DFT (PBEsol) predicts that the (100) surface of monoclinic Ag2 Cu3 Ni1 (C2/m) (15.9 Å film) has a work function Φ of 4.45 eV. DFT (PBEsol) gives a Cl substitutional on S (ClS) in trigonal Cd2 S1 Se1 (P3m1) (25% Cl) a cell parameter a of 4.279 Å, a cell length c of 6.929 Å, a ⟨dNN⟩ (dopant site, 4-fold coordination) of 2.755 Å and a relative change in volume per atom of 3.727 %. r2SCAN meta-GGA predicts that a Cd substitutional on Cu (CdCu) in tetragonal Cu1 O2 Sn1 (P4mm) (1 in 8) (remark: doubtful) has a DOS within ~0.4 eV of EF of 0.312 states/eV per atom. DFT (PBEsol) predicts that a neutral Mo vacancy in WMoSi4 (C2/m) (36-atom cell) has a DOS within ~0.4 eV of EF of 0.136 states/eV per atom. MACE-MPA-0 (machine-learned potential) gives tetragonal As1 Ge1 (P4/mmm) a B0 of 71 GPa. mBJ gives a neutral Se antisite on the Te site (SeTe) in rhombohedral In2 Se1 Te1 (R3m) (28-atom cell) a calculated maximum gap around the Fermi energy of 0.921 eV and a calculated energy gap between occupied and unoccupied states of 0.921 eV. DFT (PBE) gives a neutral missing Mn atom (VMn) in rhombohedral Mn1 Ni1 O6 Ti2 (R3) (40-atom cell) a net magnetic moment of the simulation cell (spin only) of 5 μB and a max. atomic spin moment ms of 3.581 μB. DFT-LDA predicts that orthorhombic Ge2 O15 P1 Sn6 (Pmm2) has a calculated energy gap between occupied and unoccupied states of 0.000 eV. HSE06@PBE predicts that the (010) surface of SnGeS2 (Cm) (3.9 Å film) has a calculated energy gap of 1.70 eV. DFT (PBEsol) predicts that a thin film exposing the (0001) face of Ga2 O3 (about 9 Å thick, with Y for the outermost Ga) has a calculated energy gap of 1.48 eV. HSE06@PBE predicts that the (010) surface of monoclinic Ge2 Se1 Te1 (Cm) (6.1 Å film) has an E_vac − E_CBM of 4.12 eV. r2SCAN meta-GGA gives the (001) surface of MoAlB MAB phase (Cmcm) (4.6 Å film) a DOS within ~0.2 eV of EF of 0.612 states/eV per atom.